First-principles data

compound	space group	system	method	remark	result
K2Pd3Te4	Fmmm	-	r2SCAN+SOC	-	calculated band gap Eg 0.4 eV
ZrTiSe2Te2	P2/m, monoclinic	isolated sheet, layer count 2	r2SCAN+D3(BJ)	-	workfunction 5.2 eV
Nb2CN	Cmc21, orthorhombic	neutral antisite C on the N sublattice (C_{N}), 32-atom cell, chemical potentials of the pure elements	HSE06	doubtful: it includes the strain energy of another functional's geometry	energy of formation 2.2 eV
Cu3Sn	I4/mmm	-	r²SCAN	-	electronic DOS in a window of about ±0.2 eV centered on the Fermi energy 0.225 states/eV per atom; mean carrier speed at the Fermi energy 10.26 10⁵ m/s